Simulation summary

Task: estimate the transition-state theory on optB88-vdW//r²SCAN+rVV10 result for the reaction O-H* + AlMe2(OiPr) → O-AlMe(OiPr)* + CH4 (AlMe2(OiPr) = isopropoxodimethylaluminium) at a full inhibitor layer of acetic acid (bound by AcOH + OH* → C2H3O2* + H2O; 3.4 per nm²) on non-crystalline SiO2 with 4.1 surface OH groups per square nanometer (supercell area 1.45 nm², p_gas = 10 Pa) (remark: not checked against measurements; an unconfirmed saddle; one patch of a glass that a learned potential made; the separated products may be too high; the slab has a lower form; with estimated vibrations).
Answer: log10 of the net rate per site in s⁻¹ at 150 °C, for this reaction in the absence of competing ones 0.2, log10 of the net rate per site in s⁻¹ at 250 °C, for this reaction in the absence of competing ones 0.5 and log10 of the net rate per site in s⁻¹ at 350 °C, for this reaction in the absence of competing ones 0.0